Calculated properties

Within r2SCAN+rVV10//rev-vdW-DF2, cyclo[C(CH3)(SiCl3)CHCHCHCH] adsorbed on Si-terminated ZrSi2(021) (axes c < a < b) (remark: the same calculation in rev-vdW-DF2 missed its lab check) is found to have an adsorption energy, with more negative values meaning stronger binding of -1.25 eV and a formation energy relative to CH4(g), SiH4(g), HCl(g) and H2(g) of 3.52 eV. Within r2SCAN+rVV10, BCl3 adsorbed on GaAs(100)-(2×2), ending in As dimers with one H each (coverage 0.78 × 10¹⁴ cm⁻², molecular state) (remark: not checked against measurements) is found to have an Ead (negative values indicate attraction to the surface) of -0.73 eV. Within RPBE//rev-vdW-DF2, the AlCl/RhAl(110) adsorption system (Al/Rh-terminated, 5.9 Al(CH3)/nm² preadsorbed) (cell cross-section 1.01 nm^2) (remark: the same calculation in rev-vdW-DF2 missed its lab check on clean surfaces) is found to have an adsorption energy, with more negative values meaning stronger binding of -1.39 eV and a change in adsorption energy relative to the clean surface (positive = weaker binding) of 1.29 eV. Within RPBE-D3//r2SCAN+rVV10, Hf(NMe2)4 adsorbed on 4H-SiC(000-1), with one H on each top C atom (coverage 1.02 per nm², intact) (remark: not checked against measurements) is found to have an Ead (negative values indicate attraction to the surface) of -0.84 eV. Within r2SCAN+rVV10, trisilylamine adsorbed on GaN(0001), with NH2 on three in four of the top Ga atoms and NH3 on the rest (coverage 0.95 × 10¹⁴ cm⁻², molecular state) (remark: not checked against measurements; the slab has an unscreened polarization field) is found to have an Ead (negative values indicate attraction to the surface) of -0.51 eV. ethyl mercaptan adsorbed on the clean (100) surface of nickel (coverage 1.04 × 10¹⁴ cm⁻², molecular state) was studied in r2SCAN+rVV10 (remark: this method missed its lab check; at best metastable, as a reacted form is lower in r2SCAN+rVV10), where its Ead (negative values indicate attraction to the surface) equals -1.87 eV. TiCpCl3 adsorbed on Si-terminated C54-TiSi2(111) precovered with 17.6 Ti per nm² (cell cross-section 1.36 nm^2) was studied in RPBE//rev-vdW-DF2 (remark: the same calculation in rev-vdW-DF2 missed its lab check on clean surfaces; the program warned about an electronic state; an adsorbed state may be short-lived; it may split as it lands), where its adsorption energy, with more negative values meaning stronger binding equals -2.64 eV. Within r2SCAN+rVV10, MgCp2 adsorbed on a free monolayer of WS2 (coverage 0.72 × 10¹⁴ cm⁻², molecular state) (remark: not checked against measurements) is found to have an Ead (negative values indicate attraction to the surface) of -0.51 eV. Rh(CH2CHCH2)3 adsorbed on Rh(111) precovered with 10.2 O per nm² (1.57 nm² cell) was studied in RPBE//rev-vdW-DF2 (remark: the same calculation in rev-vdW-DF2 missed its lab check on clean surfaces; an adsorbed state may be short-lived), where its adsorption energy, with more negative values meaning stronger binding equals 0.26 eV. IrF5 adsorbed on Ir(100) was studied in RPBE//rev-vdW-DF2 (remark: the same calculation in rev-vdW-DF2 missed its lab check), where its adsorption energy, with more negative values meaning stronger binding equals -2.74 eV and its reaction energy of formation from solid iridium, gaseous HF and gaseous H2 equals 3.37 eV. Within optB88-vdW//rev-vdW-DF2, Si2Cl6 adsorbed on Si-terminated TaSi2(10-12) precovered with 6.5 Br per nm² (cell cross-section 1.53 nm^2) (remark: the same calculation in rev-vdW-DF2 missed its lab check on clean surfaces) is found to have an adsorption energy, with more negative values meaning stronger binding of -0.64 eV and a change in adsorption energy relative to the clean surface (positive = weaker binding) of 0.03 eV. Within RPBE-D3//r2SCAN+rVV10, SiH2I2/Si(100)-(2×1) with NH2 and H on opposite ends of each dimer and every NH2 on the same side of the row (coverage 0.85 × 10¹⁴ cm⁻², molecular state) (remark: not checked against measurements; at best metastable, as a reacted form is lower in r2SCAN+rVV10) is found to have an Ead (negative values indicate attraction to the surface) of -0.49 eV.